Simulation summary

Q: What does rVV10 give for Bi_Se (next to 3 As) in Sn2As2Se5 in P-3m1, no. 164 (1 in 20)?
A: The substitution energy E_sub is 0.06 eV.

Task: estimate the optB88-vdW result for Cu_Au in Ti3Co2Au3 in P-62m, no. 189 (1 in 9) (remark: doubtful: it includes the strain energy of another functional's geometry).
Answer: substitution energy E_sub 0.40 eV

Q: What does PBEsol give for P_C (next to 2 Mo, 1 Ti and 3 Zr) in Zr2TiMoC4 in P-1, no. 2 (1 in 16)?
A: The substitution energy E_sub is 0.35 eV.

Task: estimate the LDA result for Zn_Si in NbSiSe in P4/nmm, no. 129 (1 in 8) (remark: doubtful: it includes the strain energy of another functional's geometry).
Answer: substitution energy E_sub 0.70 eV

Q: What does MACE-MPA-0 (machine-learned potential) give for P_Se (site 3 of 3) in ordered CdSe0.75Te0.25 in Pm, no. 6 (1 in 12)?
A: The substitution energy E_sub is 1.19 eV.

Q: What does SevenNet-l3i5 (machine-learned potential) give for Pt substituting for Ir in VIr3 in Pm-3m (1 in 24)?
A: The substitution energy E_sub is 0.02 eV.

Q: What does MACE-MPA-0 (machine-learned potential) give for Zn_Au in A15 V3Au in Pm-3n, no. 223 (1 in 8)?
A: The substitution energy E_sub is 0.08 eV.

Q: What does PBEsol give for Mo_Hf in orthorhombic-II HfO2 (1 in 8)?
A: The substitution energy E_sub is 6.17 eV.

Q: What does r2SCAN give for La_Ba in Ba2Nb5O9 in P4/mmm, no. 123 (1 in 4)?
A: The substitution energy E_sub is 0.42 eV.

Q: What does r2SCAN+D3(BJ) give for P_Se (3-fold site) in orthorhombic Sb2Se3 in Pnma, no. 62 (1 in 24)?
A: The substitution energy E_sub is 1.58 eV.

Task: estimate the r2SCAN+SOC result for Al_Zn (site 3 of 6) in Mg2Zn6S5Se3 in P3m1, no. 156 (1 in 18) (remark: doubtful: it includes the strain energy of another functional's geometry).
Answer: substitution energy E_sub 1.26 eV

Q: What does r2SCAN+rVV10 give for Cd_Cu in YCuF6 in R-3, no. 148 (1 in 4) (remark: doubtful: it includes the strain energy of another functional's geometry)?
A: The substitution energy E_sub is 0.55 eV.

Task: estimate the SCAN+rVV10 result for O_F (site 2 of 2) in Sr2ZnTe2F2 in P-4m2, no. 115 (1 in 8) (remark: doubtful: it includes the strain energy of another functional's geometry).
Answer: substitution energy E_sub 2.38 eV

Task: estimate the MS0 result for Cd_Mg (next to 3 Ag, 4 Au, 6 Mg and 1 Rh) in Mg4RhAu2Ag in R-3m, no. 166 (1 in 16) (remark: doubtful: it includes the strain energy of another functional's geometry).
Answer: substitution energy E_sub 0.78 eV

Task: estimate the GAM result for B_N in Hf3AlN in Cmcm, no. 63 (1 in 6) (remark: doubtful: it includes the strain energy of another functional's geometry).
Answer: substitution energy E_sub 1.86 eV

Q: What does LDA give for As_Sb (site 1 of 3) in Ga7P4Sb3 in Cm, no. 8 (1 in 9) (remark: doubtful: it includes the strain energy of another functional's geometry)?
A: The substitution energy E_sub is -0.63 eV.